Computed values

Si2H6 adsorbed on Si(111), with one H on each top Si atom, coverage 0.87 per nm², intact | RPBE-D3//r²SCAN+rVV10 (remark: not checked against measurements) | adsorption energy, defined as E(adsorbate/surface) − E(surface) − E(free adsorbate) -0.22 eV